DFT results

wurtzite-type AlN with boron substituted on 4.17% of the cation sites, (0001)-oriented film at -1% biaxial strain, single Al46B2N48 special quasirandom structure | r2SCAN+rVV10 | effective coordination number of aluminum 4.0 | mean bond length around Al 1.876 Å | effective coordination number of boron 4.0 | mean bond length around B 1.657 Å | effective coordination number of nitrogen 3.9 | mean bond length around N 1.860 Å
wurtzite-type Al0.67Sc0.33N with yttrium substituted on 8.33% of the cation sites, (0001)-oriented film at +3% biaxial strain, single Al28Sc16Y4N48 special quasirandom structure | r2SCAN+rVV10 | effective coordination number of aluminum 3.9 | mean bond length around Al 1.935 Å | effective coordination number of scandium 4.2 | mean bond length around Sc 2.120 Å | effective coordination number of yttrium 4.4 | mean bond length around Y 2.252 Å
rutile TiO2 with 1 Al for Ti and 1 Ta for Ti in 8 formula units, lowest arrangement found, (001) film at +2% biaxial strain, space group Cm | r2SCAN+rVV10 (remark: not checked against measurements) | Al effective coordination number 5.8 | maximum aluminum offset with respect to its site in the ideal structure 0.02 Å | mean bond distance around Ta 1.981 Å | shortest Ta–ligand distance 1.946 Å | Ta effective coordination number 5.9 | maximum tantalum offset with respect to its site in the ideal structure 0.09 Å
antipolar orthorhombic (Pbca) ZrO2 with Al on 12.5% of the cation sites and Nb on 12.5% of the cation sites, stress-free, one quasi-random Zr24Al4Nb4O64 cell | r2SCAN+rVV10 | effective coordination number of aluminum 5.1 | mean bond length around Al 1.941 Å | effective coordination number of zirconium 6.8 | mean bond length around Zr 2.140 Å | effective coordination number of niobium 6.5 | mean bond length around Nb 2.043 Å
layered hexagonal (held flat) AlN with Li on 16.7% of the cation sites and V on 16.7% of the cation sites, stress-free, one quasi-random Al32Li8V8N48 cell | r2SCAN+rVV10 (remark: an electronic state is unsure) | effective coordination number of aluminum 4.5 | mean bond length around Al 1.933 Å | effective coordination number of lithium 4.8 | mean bond length around Li 2.047 Å | effective coordination number of vanadium 4.3 | mean bond length around V 1.879 Å
wurtzite-type AlN with lutetium substituted on 16.7% of the cation sites, (0001)-oriented film at +2% biaxial strain, single Al40Lu8N48 special quasirandom structure | r2SCAN+rVV10 | effective coordination number of aluminum 4.0 | mean bond length around Al 1.920 Å | effective coordination number of lutetium 4.1 | mean bond length around Lu 2.174 Å | effective coordination number of nitrogen 3.8 | mean bond length around N 1.939 Å
charge-compensated Al-doped HfO2, space group Pbcn (No. 60), 6.25% cation-site doping, 1.56% of O sites vacant, on a (111) polar-phase template at +3% epitaxial strain, in its own energetically favored orientation, one Hf30Al2O63 quasirandom configuration | r2SCAN+rVV10 | effective coordination number of aluminum 5.4 | mean bond length around Al 1.913 Å | effective coordination number of hafnium 5.8 | mean bond length around Hf 2.086 Å | effective coordination number of oxygen 2.9 | mean bond length around O 2.073 Å
wz-AlN:Zn,Si with 16.7% Zn and 16.7% Si as percentages of all cation sites, (0001)-oriented film at -1% biaxial strain, single Al32Zn8Si8N48 special quasirandom structure | r2SCAN+rVV10 | effective coordination number of aluminum 3.9 | mean bond length around Al 1.872 Å | effective coordination number of zinc 3.9 | mean bond length around Zn 1.996 Å | effective coordination number of silicon 3.9 | mean bond length around Si 1.761 Å
rock salt-type Al0.83Sc0.17N:Gd (16.7% of cations), zero stress, one Al32Sc8Gd8N48 special quasirandom structure (SQS) | r2SCAN+rVV10 | effective coordination number of aluminum 5.3 | mean bond length around Al 2.057 Å | effective coordination number of scandium 5.7 | mean bond length around Sc 2.194 Å | effective coordination number of gadolinium 5.8 | mean bond length around Gd 2.329 Å
layered Al-doped Pca2₁ HfO2, Al on 12.5% of cation sites filling adjacent cation planes ⊥ b in turn, with compensating vacancies on 3.12% of O sites, fully relaxed Hf28Al4O62 supercell | r2SCAN+rVV10 | effective coordination number of aluminum 4.9 | mean bond length around Al 1.866 Å | effective coordination number of hafnium 6.6 | mean bond length around Hf 2.121 Å | effective coordination number of oxygen 3.2 | mean bond length around O 2.079 Å
wurtzite-type AlN with boron substituted on 8.33% of the cation sites, (0001)-oriented film at 0% biaxial strain, single Al44B4N48 special quasirandom structure | r2SCAN+rVV10 | effective coordination number of aluminum 4.0 | mean bond length around Al 1.883 Å | effective coordination number of boron 4.0 | mean bond length around B 1.660 Å | effective coordination number of nitrogen 3.8 | mean bond length around N 1.851 Å
rock salt Al0.75Sc0.25N with In on 4.17% of the cation sites, stress-free, one quasi-random Al34Sc12In2N48 cell | r2SCAN+rVV10 | effective coordination number of aluminum 5.8 | mean bond length around Al 2.064 Å | effective coordination number of scandium 5.9 | mean bond length around Sc 2.160 Å | effective coordination number of indium 5.9 | mean bond length around In 2.183 Å
layered hexagonal (held flat) Al0.67Sc0.33N with Ga on 16.7% of the cation sites, clamped to the wurtzite phase's (0001) plane at -3% biaxial strain, one quasi-random Al24Sc16Ga8N48 cell | r2SCAN+rVV10 | effective coordination number of aluminum 3.2 | mean bond length around Al 1.786 Å | effective coordination number of scandium 3.9 | mean bond length around Sc 1.994 Å | effective coordination number of gallium 3.0 | mean bond length around Ga 1.808 Å
Hf0.5Zr0.5O2 (polar orthorhombic Pca2₁) doped with Al on 6.25% of the cation sublattice and charge-balanced by vacancies on 1.56% of O sites, on a (001) polar-phase template at -2% epitaxial strain, in its own energetically favored orientation, one Hf15Zr15Al2O63 quasirandom configuration | r2SCAN+rVV10 | effective coordination number of aluminum 5.0 | mean bond length around Al 1.905 Å | effective coordination number of hafnium 6.6 | mean bond length around Hf 2.125 Å | effective coordination number of zirconium 6.5 | mean bond length around Zr 2.134 Å
boron-doped Al0.67Sc0.33N, hexagonal BN-like polymorph with planarity enforced, 16.7% cation-site doping, pinned to the wurtzite polymorph's (0001) surface mesh, biaxial in-plane strain of +1%, cation disorder from a single Al24Sc16B8N48 SQS | r2SCAN+rVV10 | effective coordination number of aluminum 3.6 | mean bond length around Al 1.887 Å | effective coordination number of scandium 4.3 | mean bond length around Sc 2.090 Å | effective coordination number of boron 2.6 | mean bond length around B 1.449 Å
antipolar Pbca ZrO2 co-doped with 3.12% Al and 3.12% Sc on the cation sublattice and charge-compensated by 1.56% vacancies on the O sublattice, zero stress, one Zr30AlScO63 special quasirandom structure (SQS) | r2SCAN+rVV10 | effective coordination number of aluminum 4.9 | mean bond length around Al 1.905 Å | effective coordination number of zirconium 6.7 | mean bond length around Zr 2.144 Å | effective coordination number of scandium 6.8 | mean bond length around Sc 2.177 Å
wurtzite-type AlN with boron substituted on 12.5% of the cation sites, zero stress, one Al42B6N48 special quasirandom structure (SQS) | r2SCAN+rVV10 | effective coordination number of aluminum 4.0 | mean bond length around Al 1.879 Å | effective coordination number of boron 3.9 | mean bond length around B 1.657 Å | effective coordination number of nitrogen 3.7 | mean bond length around N 1.833 Å
wurtzite-type AlN with indium substituted on 25% of the cation sites, zero stress, one Al36In12N48 special quasirandom structure (SQS) | r2SCAN+rVV10 | effective coordination number of aluminum 4.0 | mean bond length around Al 1.904 Å | effective coordination number of indium 4.0 | mean bond length around In 2.124 Å | effective coordination number of nitrogen 3.7 | mean bond length around N 1.933 Å
HfO2 (polar orthorhombic, Pca2_1) co-doped with Al on 12.5% and Ti on 6.25% of cation sites, with charge-compensating vacancies on 3.12% of the O sublattice, zero stress, one Hf26Al4Ti2O62 special quasirandom structure (SQS) | r2SCAN+rVV10 (remark: the polar phase is strongly distorted) | effective coordination number of aluminum 5.0 | mean bond length around Al 1.888 Å | effective coordination number of hafnium 6.3 | mean bond length around Hf 2.111 Å | effective coordination number of titanium 4.9 | mean bond length around Ti 1.942 Å
zinc-blende Al0.67Sc0.33N doped with 6.25% Be on the cation sublattice and compensated by 2.08% vacancies on the N sublattice, zero stress, one Al29Sc16Be3N47 special quasirandom structure (SQS) | r2SCAN+rVV10 | effective coordination number of aluminum 4.0 | mean bond length around Al 1.908 Å | effective coordination number of scandium 3.9 | mean bond length around Sc 2.064 Å | effective coordination number of beryllium 3.3 | mean bond length around Be 1.750 Å
wurtzite-type AlN with lanthanum substituted on 33.3% of the cation sites, zero stress, one Al32La16N48 special quasirandom structure (SQS) | r2SCAN+rVV10 | effective coordination number of aluminum 3.9 | mean bond length around Al 1.930 Å | effective coordination number of lanthanum 4.0 | mean bond length around La 2.372 Å | effective coordination number of nitrogen 3.0 | mean bond length around N 1.955 Å
lanthanum-doped AlN, hexagonal BN-like polymorph with planarity enforced, 16.7% cation-site doping, zero stress, one Al40La8N48 special quasirandom structure (SQS) | r2SCAN+rVV10 | effective coordination number of aluminum 4.0 | mean bond length around Al 1.944 Å | effective coordination number of lanthanum 4.7 | mean bond length around La 2.349 Å | effective coordination number of nitrogen 3.6 | mean bond length around N 1.950 Å
wurtzite-type Al0.75Sc0.25N with lanthanum substituted on 8.33% of the cation sites, (0001)-oriented film at +2% biaxial strain, single Al32Sc12La4N48 special quasirandom structure | r2SCAN+rVV10 | effective coordination number of aluminum 3.9 | mean bond length around Al 1.927 Å | effective coordination number of lanthanum 4.2 | mean bond length around La 2.348 Å | effective coordination number of scandium 4.1 | mean bond length around Sc 2.113 Å
Al/Nb co-doped tetragonal HfO2 (P42/nmc) with 3.12% Al and 3.12% Nb on the cation sites, zero stress, one Hf30AlNbO64 special quasirandom structure (SQS) | r2SCAN+rVV10 | effective coordination number of aluminum 4.0 | mean bond length around Al 1.817 Å | effective coordination number of hafnium 6.4 | mean bond length around Hf 2.124 Å | effective coordination number of niobium 4.9 | mean bond length around Nb 1.956 Å